LAK with a full core hole on r²SCAN geometries predicts that the O atom (of those within 4 Å) whose 1s level changes most at an O vacancy (charge 0) in In-Ga-O in the amorphous phase (In:Ga at. ratio 3:1) (remark: such values missed their lab check; a learned potential made the glass; some sites may ionize in a larger cell; some sites aren't minima in HSE06; some sites include a lasting rearrangement of the glass) has a ΔE_onset at the O K absorption edge (same atom, with defect minus without), mean over 14 sites of -0.32 eV, a minimum signed shift among 14 sites of the O K-edge NEXAFS onset from that of the same atom in the defect-free cell of -0.92 eV, an O K-edge XANES onset shift vs. the same atom without the defect (max of 14 sites) of 0.42 eV, a 1σ spread in the O K-edge onset shift across 14 sites of 0.37 eV, an O K-edge XAS onset shift vs. the same atom without the defect (mean of the 5 sites with 2 In and 1 Ga nearest neighbors) of -0.30 eV and a shift of the onset of the O K-edge absorption (relative to the same atom without the defect, mean over the 4 sites where it's bonded to 3 In) of -0.39 eV.
r²SCAN with half a core hole predicts that an O atom (neighbours In at 2.09 Å (which has 5 O), In at 2.17 Å (5 O), In at 2.19 Å (5 O); 2.44 Å from the defect) at an O vacancy (charge +2; the missing O was bonded to 4 In; nearest metals In at 2.3 Å, In at 2.4 Å, In at 2.5 Å, In at 2.6 Å and In at 3.6 Å) in amorphous mixed oxide of indium, gallium and zinc in the atomic proportions 3:1:1 (remark: such values missed their lab check; a learned potential made the glass) has a defect-induced shift of the same atom's O K-edge onset of -0.52 eV and a centre-of-gravity shift of the O K-edge absorption spectrum with respect to the same atom in the defect-free cell of -0.39 eV.